DFT results

Compound & Case & Functional & Remark & Core-level Hf 4f7/2 binding energy (from the vacuum level of the adsorbate-free surface, calibrated to one measured line) [eV] \\
\hline
am-HfO2 with a surface OH concentration of 6.7 per nm² & surface Hf atom (bonded to 6 O, and to N of the adsorbate; 3.2 Å below the adsorbate-free surface's top heavy atom) beside intact adsorbed NH3, adsorbed at an areal density of 0.84/nm² & HSE06 ΔSCF on r2SCAN+rVV10 geometries & its lab check passed, but had no case like this; one small patch, and a learned potential made the glass; its calibration, in a metal, may not carry over; less sure for a transition metal in a compound & 20.75 \\